Computed values

According to LAK on r2SCAN geometries, In2O3 (Ia-3) with Sc on 1.56% of the In sites (4.8×10²⁰ cm⁻³) (periodic array of neutral dopants, site beside 6 O, at the undoped r2SCAN lattice, site symmetry 2, no spin-orbit coupling) (remark: not checked against measurements; another form is close in energy, and other methods may prefer it) has a change in VBM energy due to doping, with the host atom cores as reference of 0.000 eV, a fraction of spectral weight preserved at the valence band edge of 98 %, a scandium character of the valence band edge of 0.0 %, a doping-induced conduction band edge shift (aligned at the host cores) of 0.044 eV, a CBM spectral weight of 99 % and a proportion of the CBM wavefunction residing on Sc of 0.3 %.